Relaxed structures from a DFT study of the gas-phase ligand exchange Pt(MeCp)(CH3)3 + TiCl4 → Pt(MeCp)(CH3)2Cl + Ti(CH3)Cl3

They can include metastable forms and fragments. Learned potentials proposed many of the starting structures.

The products' complex (9 C, 4 Cl, 16 H, 1 Pt and 1 Ti atoms, singlet), relaxed in ωB97X-D3(BJ):
31
pbc="F F F"
Pt 0.724 0.63 -0.824
C 2.061 0.796 -2.376
H 3.063 0.922 -1.939
H 2.053 -0.111 -2.993
H 1.81 1.667 -2.998
C -0.848 -3.883 2.813
H -1.422 -3.179 3.435
H -0.103 -4.416 3.423
H -1.523 -4.6 2.321
C -0.548 -0.014 -2.301
H -0.121 -0.879 -2.822
H -0.738 0.798 -3.018
H -1.482 -0.318 -1.809
C -2.322 1.84 -0.093
H -2.491 1.943 -1.174
H -2.85 2.665 0.413
H -2.761 0.89 0.243
C -0.863 1.896 0.233
C 0.148 2.655 -0.492
H -0.053 3.353 -1.305
C 1.401 2.532 0.236
H 2.342 3.009 -0.035
C 1.206 1.591 1.254
H 1.964 1.199 1.931
C -0.194 1.195 1.25
H -0.646 0.478 1.933
Ti 0.146 -2.836 1.365
Cl 1.067 -4.645 0.522
Cl -1.738 -1.985 0.557
Cl 1.257 -1.613 2.837
Cl 1.464 -1.582 -0.589
